DFT results

## Sr₃GeO₅ (space group No. 130), conduction electrons
HSE06+SOC results
maximum S²σ/τ at 300 K: 2.6 ×10¹⁰ W/(m K² s)
maximum S²σ/τ at 600 K: 7.2 ×10¹⁰ W/(m K² s)
maximum S²σ/τ at 900 K: 13 ×10¹⁰ W/(m K² s)

## monoclinic tungsten trioxide (space group No. 14), conduction electrons
r2SCAN+SOC results
maximum S²σ/τ at 300 K: 13 ×10¹⁰ W/(m K² s)
maximum S²σ/τ at 600 K: 28 ×10¹⁰ W/(m K² s)
maximum S²σ/τ at 900 K: 43 ×10¹⁰ W/(m K² s)

## BaSr₂(AsO₄)₂ (space group No. 166), conduction electrons
r2SCAN+SOC results
maximum S²σ/τ at 300 K: 2.7 ×10¹⁰ W/(m K² s)
maximum S²σ/τ at 600 K: 7.4 ×10¹⁰ W/(m K² s)
maximum S²σ/τ at 900 K: 13 ×10¹⁰ W/(m K² s)

## BiSbF₈ (space group No. 11), conduction electrons
r2SCAN+SOC results
maximum S²σ/τ at 300 K: 4.3 ×10¹⁰ W/(m K² s)
maximum S²σ/τ at 600 K: 11 ×10¹⁰ W/(m K² s)
maximum S²σ/τ at 900 K: 18 ×10¹⁰ W/(m K² s)